Computed values

Compound; Space group; Case; Method; Remark; Result
aluminium nitride (AlN); -; complex formed by Si replacing Al and Zn replacing Al (Si_Al–Zn_Al), charge +1, spin 1/2, about C1 symmetry, nucleus: N with 3 Al at 1.85 to 1.89 Å and 1 Zn at 1.95 Å, 3.28 Å from the atom with the most spin; PBEsol on HSE06 geometries; -; "isotropic ¹⁴N hfcc 1.99 MHz; ¹⁴N dipolar HFCC A_dip (A∥ = A_iso + 2A_dip) 3.93 MHz; C_Q(¹⁴N) 1.14 MHz; net spin within the atom's Voronoi cell 0.078 electrons"
cubic boron nitride (BN); F-43m; antisite N on the B sublattice (N_B), charge -1, spin 1/2, about Cs symmetry, nucleus: N with 3 B at 1.48 to 1.51 Å, with the most spin; DD-PBE0 on HSE06 geometries; -; "isotropic ¹⁴N hfcc 69.3 MHz; ¹⁴N dipolar HFCC A_dip (A∥ = A_iso + 2A_dip) 23.7 MHz; C_Q(¹⁴N) -0.53 MHz; net spin within the atom's Voronoi cell 0.403 electrons"
β-trisilicon tetranitride; -; complex formed by Ge replacing Si and antisite Si on the N sublattice (Ge_Si–Si_N), charge +2, spin 1/2, on the N site with 3 Si at a mean 1.74 Å, about Cs symmetry, nucleus: N with 3 Si at 1.73 to 1.74 Å, 3.32 Å from the atom with the most spin, mean of 2 alike; PBEsol on HSE06 geometries; -; "isotropic ¹⁴N hfcc 11.5 MHz; ¹⁴N dipolar HFCC A_dip (A∥ = A_iso + 2A_dip) 1.62 MHz; C_Q(¹⁴N) -2.17 MHz; net spin within the atom's Voronoi cell 0.035 electrons"
monoclinic hafnium dioxide; P21/c; complex formed by N replacing O and Nb replacing Hf (N_O–Nb_Hf), charge +1, spin 1/2, on the O site with 3 Hf at a mean 2.08 Å, about C1 symmetry, nucleus: N with 1 Nb at 2.01 Å and 2 Hf at 2.17 to 2.23 Å, part of the defect and with the most spin; PBEsol on HSE06 geometries; this charge is never the stable one; "isotropic ¹⁴N hfcc 14.1 MHz; ¹⁴N dipolar HFCC A_dip (A∥ = A_iso + 2A_dip) 31.3 MHz; C_Q(¹⁴N) 5.61 MHz; net spin within the atom's Voronoi cell 0.725 electrons"
orthorhombic disilicon dinitride oxide (Si2N2O); Cmc21; complex formed by C replacing N and antisite N on the O sublattice (C_N–N_O), charge -1, spin 1/2, about C1 symmetry, nucleus: N with 2 Si at 1.62 Å, part of the defect, 2.76 Å from the atom with the most spin; DD-PBE0 on HSE06 geometries; -; "isotropic ¹⁴N hfcc 27.6 MHz; ¹⁴N dipolar HFCC A_dip (A∥ = A_iso + 2A_dip) 3.86 MHz; C_Q(¹⁴N) 0.87 MHz; net spin within the atom's Voronoi cell 0.079 electrons"
wurtzite GaN; P63mc; Li on Ga's site next to Si on Ga's site, charge +1, spin 1, about C1 symmetry, nucleus: N with 3 Ga at 1.90 to 1.92 Å and 1 Li at 1.93 Å, 3.37 Å from the atom with the most spin; HSE06 hybrid DFT; -; "isotropic ¹⁴N hfcc 3.48 MHz; ¹⁴N dipolar HFCC A_dip (A∥ = A_iso + 2A_dip) 1.77 MHz; C_Q(¹⁴N) -1.47 MHz; asymmetry parameter η 0.11; net spin within the atom's Voronoi cell 0.078 electrons; atomic s spin population ρ_s (PAW sphere) 0.003 electrons"
alpha-aluminium oxide; R-3c; complex formed by Mg replacing Al and N replacing O (Mg_Al–N_O), charge -1, spin 1/2, about C1 symmetry, nucleus: N with 3 Al at 1.86 to 1.96 Å and 1 Mg at 2.18 Å, part of the defect and with the most spin; HSE06 hybrid DFT; -; "isotropic ¹⁴N hfcc 19.3 MHz; ¹⁴N dipolar HFCC A_dip (A∥ = A_iso + 2A_dip) 39.0 MHz; C_Q(¹⁴N) 6.28 MHz; asymmetry parameter η 0.15; net spin within the atom's Voronoi cell 0.840 electrons; atomic s spin population ρ_s (PAW sphere) 0.018 electrons"
zinc monoxide (ZnO); -; complex formed by N replacing O and S replacing O (N_O–S_O), charge 0, spin 1/2, about Cs symmetry, nucleus: N with 4 Zn at 1.97 to 1.98 Å, part of the defect and with the most spin; HSE06 hybrid DFT; -; "isotropic ¹⁴N hfcc 22.2 MHz; ¹⁴N dipolar HFCC A_dip (A∥ = A_iso + 2A_dip) 31.8 MHz; C_Q(¹⁴N) 4.92 MHz; asymmetry parameter η 0.11; net spin within the atom's Voronoi cell 0.678 electrons; atomic s spin population ρ_s (PAW sphere) 0.017 electrons"
monoclinic zirconium oxide; -; complex formed by N replacing O and Ta replacing Zr (N_O–Ta_Zr), charge -1, spin 1/2, on the O site with 4 Zr at a mean 2.21 Å, about C1 symmetry, nucleus: N with 1 Ta at 2.11 Å and 3 Zr at 2.12 to 2.19 Å, part of the defect, 2.11 Å from the atom with the most spin; DD-PBE0 on HSE06 geometries; -; "isotropic ¹⁴N hfcc -3.73 MHz; ¹⁴N dipolar HFCC A_dip (A∥ = A_iso + 2A_dip) 1.13 MHz; C_Q(¹⁴N) 0.70 MHz; net spin within the atom's Voronoi cell 0.029 electrons"